According to rev-vdW-DF2, an interstitial O atom beneath the NiSi2(111) surface with Si termination (2.0 O atoms/nm², lowest-energy site 2.58–5.16 Å below the surface) (remark: a whole plane shifted sideways, so it may depend on the slab's size) has a ν_min(O) (lowest of 3 modes, fixed host) of 177 cm⁻¹, a median of the three oxygen vibration frequencies in the rigid-lattice approximation of 633 cm⁻¹ and a wavenumber ν̃ of the highest of three localised oxygen vibrations in a static lattice of 718 cm⁻¹. According to rev-vdW-DF2, subsurface interstitial O under the Ir(111) surface (the most weakly bound atom of an adsorbed layer of 5.2 O atoms/nm² (3 per cell), with the others left on the surface, most stable site 2.15 to 4.3 Å deep) has a ν_min(O) (lowest of 3 modes, fixed host) of 623 cm⁻¹, a median of the three oxygen vibration frequencies in the rigid-lattice approximation of 626 cm⁻¹ and a wavenumber ν̃ of the highest of three localised oxygen vibrations in a static lattice of 659 cm⁻¹. At the rev-vdW-DF2 level, subsurface O_i in WSi2(112) (tetragonal, Si termination) (least strongly bound atom of the O adlayer (9.7 nm⁻², 8 per cell), lowest-energy site at a depth of up to 2.15 Å, other adatoms remaining on the surface) (remark: the layer reconstructs the surface, and other reconstructions may be lower; metastable, as a structure with another adatom moved lies lower) shows a ν_min(O) (lowest of 3 modes, fixed host) of 426 cm⁻¹, a median of the three oxygen vibration frequencies in the rigid-lattice approximation of 440 cm⁻¹ and a wavenumber ν̃ of the highest of three localised oxygen vibrations in a static lattice of 497 cm⁻¹. At the rev-vdW-DF2 level, subsurface interstitial O under the Cu(111) surface (2.0 O atoms/nm², most stable site up to 2.15 Å deep) shows a ν_min(O) (lowest of 3 modes, fixed host) of 281 cm⁻¹, a median of the three oxygen vibration frequencies in the rigid-lattice approximation of 431 cm⁻¹ and a wavenumber ν̃ of the highest of three localised oxygen vibrations in a static lattice of 434 cm⁻¹. At the DFT (r2SCAN) level, one oxygen atom introduced into the amorphous Ru37Ta37N26 structure (single cell, lowest-energy site, Ta neighbors at 2.05, 2.15 and 2.17 Å) (remark: a learned potential made the glass) shows an oxygen vibrational wavenumber in the fixed host (lowest of three modes) of 268 cm⁻¹, an O local vibrational mode (LVM) frequency (middle of three, fixed host) of 448 cm⁻¹ and a wavenumber of the highest of three localised oxygen modes in a rigid host of 511 cm⁻¹. At the rev-vdW-DF2 level, subsurface interstitial O under the Al-terminated γ-TiAl(110) surface (indices of the four-atom cell, the most weakly bound atom of an adsorbed layer of 4.4 O atoms/nm² (3 per cell), with the others left on the surface, most stable site 2.15 to 5 Å deep) shows a ν_min(O) (lowest of 3 modes, fixed host) of 434 cm⁻¹, a median of the three oxygen vibration frequencies in the rigid-lattice approximation of 453 cm⁻¹ and a wavenumber ν̃ of the highest of three localised oxygen vibrations in a static lattice of 474 cm⁻¹. At the rev-vdW-DF2 level, O adsorbed on Al/Co-terminated CoAl(110) (1.5 O/nm², most stable site) shows a ν_min(O) (lowest of 3 modes, fixed host) of 284 cm⁻¹, a median of the three oxygen vibration frequencies in the rigid-lattice approximation of 458 cm⁻¹ and a wavenumber ν̃ of the highest of three localised oxygen vibrations in a static lattice of 495 cm⁻¹. According to rev-vdW-DF2, O* on Si-terminated CoSi2(111) (least tightly bound of 5 adsorbed O per cell (10.1 per nm²), on its energetically most favorable site, with the others kept on the surface) (remark: the layer reconstructs the surface, and other reconstructions may be lower; metastable, as a structure with a displaced host atom lies lower) has a ν_min(O) (lowest of 3 modes, fixed host) of 258 cm⁻¹, a median of the three oxygen vibration frequencies in the rigid-lattice approximation of 460 cm⁻¹ and a wavenumber ν̃ of the highest of three localised oxygen vibrations in a static lattice of 718 cm⁻¹. According to rev-vdW-DF2, subsurface interstitial O under the Pt(111) surface (2.1 O atoms/nm², most stable site up to 2.15 Å deep) has a ν_min(O) (lowest of 3 modes, fixed host) of 393 cm⁻¹, a median of the three oxygen vibration frequencies in the rigid-lattice approximation of 476 cm⁻¹ and a wavenumber ν̃ of the highest of three localised oxygen vibrations in a static lattice of 479 cm⁻¹. At the rev-vdW-DF2 level, atomic O on the Si-terminated tetragonal MoSi2(112) surface (1.2 O/nm², most stable site) shows a ν_min(O) (lowest of 3 modes, fixed host) of 191 cm⁻¹, a median of the three oxygen vibration frequencies in the rigid-lattice approximation of 519 cm⁻¹ and a wavenumber ν̃ of the highest of three localised oxygen vibrations in a static lattice of 574 cm⁻¹. At the DFT (r2SCAN) level, an extra O atom in amorphous Ta4N (in one cell, at the highest saddle of the easiest endless path, with nearby atoms Ta 2.02, Ta 2.05, Ta 2.08, Ta 2.09 Å away) (remark: a learned potential made the glass; no mode is imaginary here, as the unstable one also moves the host) shows an oxygen vibrational wavenumber in the fixed host (lowest of three modes) of 120 cm⁻¹, an O local vibrational mode (LVM) frequency (middle of three, fixed host) of 498 cm⁻¹ and a wavenumber of the highest of three localised oxygen modes in a rigid host of 590 cm⁻¹. At the rev-vdW-DF2 level, an interstitial O atom beneath the NbSi2(10-12) surface with Si termination (weakest-bound O at 4.9 atoms/nm² (5/cell), most stable site at 2.15–4.3 Å depth, others still adsorbed) shows a ν_min(O) (lowest of 3 modes, fixed host) of 285 cm⁻¹, a median of the three oxygen vibration frequencies in the rigid-lattice approximation of 330 cm⁻¹ and a wavenumber ν̃ of the highest of three localised oxygen vibrations in a static lattice of 718 cm⁻¹. At the DFT (r2SCAN) level, an extra O atom in amorphous Ta50C25N25 (in one cell, at the most stable site, with nearby atoms Ta 2.11, Ta 2.13, Ta 2.14, Ta 2.38 Å away) (remark: a most stable site has a host atom moved to another place, and a lower one may have been missed; a learned potential made the glass) shows an oxygen vibrational wavenumber in the fixed host (lowest of three modes) of 372 cm⁻¹, an O local vibrational mode (LVM) frequency (middle of three, fixed host) of 432 cm⁻¹ and a wavenumber of the highest of three localised oxygen modes in a rigid host of 479 cm⁻¹. At the rev-vdW-DF2 level, an interstitial O atom beneath the Al3Ti(110) surface with Al termination (weakest-bound O at 5.7 atoms/nm² (4/cell), most stable site at 2.15–4.3 Å depth, others still adsorbed) shows a ν_min(O) (lowest of 3 modes, fixed host) of 406 cm⁻¹, a median of the three oxygen vibration frequencies in the rigid-lattice approximation of 425 cm⁻¹ and a wavenumber ν̃ of the highest of three localised oxygen vibrations in a static lattice of 536 cm⁻¹. At the rev-vdW-DF2 level, the transition state for diffusion of O into the Al/Rh-terminated RhAl(110) surface (the most weakly bound atom of an adsorbed layer of 5.3 O atoms/nm² (4 per cell), with the others left on the surface, between its most stable site on the surface and that up to 2.15 Å deep) shows a lower frequency of the two O modes orthogonal to the reaction coordinate in a rigid host of 367 cm⁻¹ and an O vibrational frequency (higher of two transverse modes, frozen lattice) of 497 cm⁻¹. According to DFT (r2SCAN), one oxygen atom introduced into the amorphous Mo2C structure (in one cell, at the most stable site, with nearby atoms Mo 2.06, Mo 2.08, Mo 2.16, Mo 2.21, Mo 2.37 Å away) (remark: a learned potential made the glass) has an oxygen vibrational wavenumber in the fixed host (lowest of three modes) of 385 cm⁻¹, an O local vibrational mode (LVM) frequency (middle of three, fixed host) of 449 cm⁻¹ and a wavenumber of the highest of three localised oxygen modes in a rigid host of 523 cm⁻¹.